compound; space group; case; method; remark; result
(110)-oriented Rh4CoGa5 surface; P4/mmm; 6.3 Å thin film; DFT-PBEsol; -; WF 4.89 eV
MnHfAs2O8; I-4m2; neutral O vacancy (3-fold site), 36-atom cell; GW (G0W0@r²SCAN); not the ground state; "calculated largest Eg near the Fermi energy 4.031 eV; calculated ε(lowest unoccupied) − ε(highest occupied) 4.031 eV"
YRh2Zn3; P6/mmm; -; r²SCAN+rVV10+SOC; -; D(E) averaged from about 0.4 eV below to about 0.4 eV above EF 0.580 states/eV per atom
(0001)-oriented Pt8Ag surface; P-31m; 13.6 Å thin film; MS1; doubtful: it includes the strain energy of another functional's geometry; surface energy γ 1.70 J/m2
(110)-oriented TiNb2Mo surface; F-43m; 9.1 Å thin film; DFT-HSE06; -; D(E) averaged from about 0.2 eV below to about 0.2 eV above EF 0.874 states/eV per atom
Bi2O2Se; I4/mmm; Cd substituting for Bi, 1 in 10; PBEsol+D3; doubtful: it includes the strain energy of another functional's geometry; ΔE_sub 1.06 eV
AlB2-type MgB2; P6/mmm; Br substituting for B, 1 in 48; r²SCAN+SOC; -; ΔE_sub 3.14 eV
CuAu-type CuInS2; -; Ag_In center, 1 out of 8; DFT-HSE06; doubtful: it includes the strain energy of another functional's geometry; ΔE_sub 2.90 eV
C38-type MnAlGe; -; Co_Al center, Co doping level: 12.5%; DFT-r2SCAN; -; "D(E) averaged from about 0.4 eV below to about 0.4 eV above EF 0.367 states/eV per atom; spin polarization near the Fermi level 14.64 %; total spin magnetic moment of the cell 20.11 μ_B; max. atomic spin moment ms 2.623 μ_B"
(001)-oriented HfTi2VO8 surface; Immm; 9.9 Å thin film; DFT-r2SCAN; -; max. atomic spin moment ms 0.835 μ_B
(001)-oriented PtBiSb surface; P2_13; 9.9 Å thin film; DFT-r2SCAN; -; surface energy γ 0.67 J/m2
(010)-oriented M-type GdTaO4 surface; C2/c; 5.5 Å thin film; DFT-r2SCAN; -; max. atomic spin moment ms 6.906 μ_B
Pt3Ag; I4/mmm; Zn_Ag center, 1 out of 8; DFT-r2SCAN; -; ΔE_sub -1.46 eV
Li2HgBr4; I-4; -; DFT-HSE06; -; bulk modulus K 11 GPa
(010)-oriented GaAlAsSb surface; Cm; 8.0 Å thin film; DFT-r2SCAN; -; WF 4.68 eV
(10-10)-oriented GaBiTe2 surface; R-3m; 5.1 Å thin film; DFT-HSE06; -; calculated band gap 0.32 eV
Ti2CuSn; P4/mmm; Pt_Cu center, 1 out of 8; MACE-MPA-0 (machine-learned potential); -; ΔE_sub -1.50 eV
Mg3Hf2TaN6; C2/m; -; PET-MAD-S 1.6 (machine-learned potential); -; minimum optical phonon frequency ω_min at the Γ point (imaginary modes negative) 118.3 cm^-1
CrPO5; Cc; neutral P_Cr center, 28-atom supercell; DFT-HSE06; -; "calculated largest Eg near the Fermi energy 3.155 eV; calculated ε(lowest unoccupied) − ε(highest occupied) 3.155 eV; total spin magnetic moment of the cell 3 μ_B; max. atomic spin moment ms 0.931 μ_B"
(100)-oriented Na3CrO4 surface; I-42m; 10.0 Å thin film; DFT-PBEsol; -; calculated band gap 0.00 eV
TaCu2Zn3; P4/mmm; neutral Cu_Ta center, 24-atom supercell, referenced to the pure elements; DFT (LDA); doubtful: it includes the strain energy of another functional's geometry; defect formation enthalpy ΔHf 1.13 eV
Mn2AlB2 MAB phase; Cmmm; N substituting for B, 1 in 10; DFT-PBEsol; -; "D(E) averaged from about 0.4 eV below to about 0.4 eV above EF 0.641 states/eV per atom; spin polarization near the Fermi level 26.00 %; total spin magnetic moment of the cell 6.065 μ_B; max. atomic spin moment ms 0.824 μ_B"
Zr2Cu2GeSiP2; P-4m2; neutral P_Cu center (site 2 of 2), 32-atom supercell; DFT-r2SCAN; -; D(E) averaged from about 0.4 eV below to about 0.4 eV above EF 0.253 states/eV per atom
HgZn4Se2Te3; Cm; -; HISS; -; "calculated largest Eg near the Fermi energy 0.909 eV; calculated ε(lowest unoccupied) − ε(highest occupied) 0.909 eV"
(100)-oriented Mg2Zn3SSe4 surface; Imm2; 8.0 Å thin film; DFT-PBEsol; -; calculated smallest direct gap 2.213 eV
Ni3Fe; P4/nmm; (100) surface, 6.1 Å film; DFT-r2SCAN; -; net spin moment 1.30 μB/atom
ScHfTaO6; P4_2nm; neutral V_Hf center, 36-atom supercell, referenced to the pure elements; r²SCAN+D3(BJ); doubtful: it includes the strain energy of another functional's geometry; defect formation enthalpy ΔHf 17.95 eV
Ga2AlB3As6; P1; P_As center (site 5 of 6), 1 out of 24; DFT-HSE06; doubtful: it includes the strain energy of another functional's geometry; ΔE_sub -0.30 eV
LaCoGe2; Cmcm; -; SOGGA; doubtful: it includes the strain energy of another functional's geometry; formation energy per atom -0.76 eV/atom
PdGeSe; Pca2_1; -; DFT-r2SCAN; -; cell volume per atom 18.7 Å3/atom
Sc2AgGa2; C2/m; (010) surface, 4.2 Å film; DFT (LDA); doubtful: it includes the strain energy of another functional's geometry; surface energy γ 1.57 J/m2
(010)-oriented In2Al3As5 surface; Cm; 4.1 Å thin film; DFT-HSE06; -; "⟨dNN⟩ 2.438 Å; slab thickness between the outermost nuclei 2.886 Å; closest atom–atom distance 2.388 Å"